Q: What does RPBE give for Cu diffusion along the Σ9 (221)[1$\bar{1}$0] STGB in fcc Ir (remark: the same calculation in r2SCAN missed its lab check)?
A: The E$_m$ of the Cu–vacancy complex on Ir sites, ∥ [1$\bar{1}$0] is 1.34 eV, the E$_m$ of the Cu–vacancy complex on Ir sites, ∥ [11$\bar{4}$] is 1.52 eV, the energy barrier for Cu interstitial or interstitialcy migration along [1$\bar{1}$0] is 1.09 eV and the energy barrier for Cu interstitial or interstitialcy migration along [11$\bar{4}$] is 2.84 eV.